First-principles data

Q: What does RPBE give for the (211) Co2B surface (I4/mcm) (slab: large)?
A: The nitrogen adsorption energy calculated with the RPBE functional is -0.17 eV, the oxygen adsorption energy calculated with the RPBE functional is -0.36 eV and the difference in energy of adsorption (N minus O) at the GGA-RPBE level is 0.193 eV.

Q: What does RPBE give for the (10-10) Mn2GaC MAX phase surface (P6_3/mmc)?
A: The nitrogen adsorption energy calculated with the RPBE functional is 0.33 eV.

Task: estimate the RPBE result for the (001) Ba4Ag3In surface (Pmm2).
Answer: nitrogen adsorption energy calculated with the RPBE functional 0.17 eV

Task: estimate the RPBE result for the (010) CaZn surface (Cmcm).
Answer: nitrogen adsorption energy calculated with the RPBE functional -0.68 eV

Task: estimate the RPBE result for the (01-18) Zr4CN3 surface (R-3m).
Answer: nitrogen adsorption energy calculated with the RPBE functional -0.11 eV

Task: estimate the RPBE result for the (131) Cr2B3 surface (Cmcm).
Answer: nitrogen adsorption energy calculated with the RPBE functional -0.73 eV

Task: estimate the RPBE result for Th4Si3S (Cmmm).
Answer: nitrogen adsorption energy calculated with the RPBE functional -0.98 eV

Task: estimate the RPBE result for the (0001) surface of CaLa2C (P-3m1).
Answer: nitrogen adsorption energy calculated with the RPBE functional -0.99 eV

Q: What does RPBE give for the (001) Mn4FeGa surface (C2/m) (remark: relaxed again to a c axis 8% shorter than its try's)?
A: The nitrogen adsorption energy calculated with the RPBE functional is -1.25 eV.

Task: estimate the RPBE result for NdRh3Sb2 (C2/m).
Answer: nitrogen adsorption energy calculated with the RPBE functional 0.15 eV

Q: What does RPBE give for Li2CaAg (Pnna) (remark: −0.94 eV on another face)?
A: The nitrogen adsorption energy calculated with the RPBE functional is -0.27 eV.

Q: What does RPBE give for the (01-15) Y4BSe3 surface (R-3m)?
A: The nitrogen adsorption energy calculated with the RPBE functional is -2.30 eV.

Task: estimate the RPBE result for the (104) CoCu3Al4 surface (P4/mmm).
Answer: nitrogen adsorption energy calculated with the RPBE functional 0.25 eV

Task: estimate the RPBE result for the (107) Dy3Ni4Si4 surface (Immm).
Answer: nitrogen adsorption energy calculated with the RPBE functional -1.05 eV

Task: estimate the RPBE result for the (0001) Ta2AlC MAX phase surface.
Answer: nitrogen adsorption energy calculated with the RPBE functional -2.40 eV

Q: What does RPBE give for the (011) NaBa3O surface (Amm2)?
A: The nitrogen adsorption energy calculated with the RPBE functional is -0.68 eV.